First-principles data

With r²SCAN, we obtain for hexagonal KSn2 intermetallic (#194) a r2SCAN electron-phonon resistivity at room temperature in the lowest-resistivity direction of 39.78 μΩ·cm.
Calculations on monoclinic Tl2MgSiSe4 (#15) with r²SCAN+rVV10 yield a V/N of 28.0 Å³ per atom.
Calculations on monoclinic lithium magnesium germanide Li2MgGe3 (#10) with r²SCAN yield a width of the photon-energy interval showing hyperbolic behaviour of 0.00 eV, a C* value in CIELAB colour space of 1, a L* value of 89, an a* of 0.00, a color coordinate b* of 1 and a minimum plasma frequency over polarization directions of 5.76 eV.
With r²SCAN, we obtain for orthorhombic Ag2Al intermetallic (#62) a V/N of 16.5 Å³ per atom.